First-principles data

We ran DFT (r2SCAN) on nickel impurity at the (20$\bar{2}$1)[1$\bar{2}$10] symmetric tilt boundary in hexagonal close-packed ruthenium (1 solute atom per 0.72 nm²) (remark: this method missed its lab check) and found that its lowest segregation energy, referenced to a substitutional site in bulk Ru (negative values favour segregation) is -0.41 eV.
We ran DFT (r2SCAN) on silver at the coincidence-site-lattice interface between ruthenium (0001) and titanium (0001) (solute on the most compressed Ru site, 1 solute per 1.01 nm², 16:13 surface-cell match, 13.9° rotation, Ti strained 2.2% and 2.2%) (remark: not checked against measurements; an idealized interface, with no sites tried inside the Ti; a lower structure may exist) and found that its dopant or impurity segregation energy, bulk Ru substitutional site as zero (negative if trapped) is -0.20 eV.
We ran DFT (r2SCAN) on Pd segregant at the N-terminated Ru(0001)/TiN(111) coincidence interface (substitution at the most compressed Ru site, coverage one solute per 1.01 nm², 16 and 13 surface cells matched, relative rotation 13.9°, TiN strained 0.3% and 0.3%) (remark: not checked against measurements; an idealized interface, with no sites tried inside the TiN) and found that its dopant or impurity segregation energy, bulk Ru substitutional site as zero (negative if trapped) is -0.25 eV.